Simulation summary

Within DFT (PBEsol), sodium indate (NaInO2) [#166] ((0001) in-plane biaxial strain of +3.6%) is found to have an elastic stiffness coefficient c33 of 117.5 GPa, an elastic stiffness coefficient c44 of 41.94 GPa, a total energy per atom referenced to zero strain of 24.57 meV per atom, an average in-plane stress (σ_xx + σ_yy)/2 (tensile > 0) of 8.652 GPa, a Hill-averaged Poisson ratio of 0.234 and an aggregate compressional wave velocity V_P of 5.200 km s⁻¹.
3C-aluminium nitride was studied in GW (G₀W₀@PBEsol), where its theoretical bandgap equals 4.8 eV. As measured, it has a band gap of 5.34 eV (zinc blende, indirect).
Zn2SSe [P-4m2] (+1.5% biaxial strain in the (001) plane) was studied in DFT (PBEsol), where its S-wave velocity of the polycrystalline material equals 2.550 km s⁻¹ and its Debye temperature from elastic wave velocities equals 307.9 K.
Within r2SCAN meta-GGA, Al4Sr [#139] is found to have a formation energy per atom of -0.3 eV/atom.
Within SevenNet-l3i5 (machine-learned potential), magnesium monoxide (MgO) [#225] (sheared by +4.5% between the [001] and [110] axes) is found to have a total energy per atom referenced to zero strain of 7.090 meV per atom and a shear stress of 5.285 GPa.
AlTa3C [#221] was studied in r2SCAN meta-GGA, where its formation energy per atom equals -0.2 eV/atom.
Within DFT (PBE), AlNiRuMo [#99] is found to have a DOS within ~0.2 eV of E_F of 0.732 states/eV per atom and a ⟨v_F⟩ of 3.680 10⁵ m/s.
Within WC, WSiC2 [R3m] is found to have a DOS within ~0.2 eV of E_F of 0.384 states/eV per atom and a ⟨v_F⟩ of 3.479 10⁵ m/s.
Within LDA+SOC, TiTaRuAl [P4mm] (remark: doubtful: it includes the strain energy of another functional's geometry) is found to have a formation energy per atom of -0.3 eV/atom.
Within r2SCAN meta-GGA, rock salt titanium(III) nitride [#225] is found to have a ρ(300 K) of 17 μΩ-cm. Experiment gives it a resistivity of 25 μΩ cm (face-centred cubic, 298 K).
LiKSe [#129] (in the unit cell of KLiTe) was studied in SCAN, where its theoretical bandgap equals 2.4 eV.
CuW2Ta [#216] was studied in DFT (PBEsol), where its incompressibility equals 249 GPa.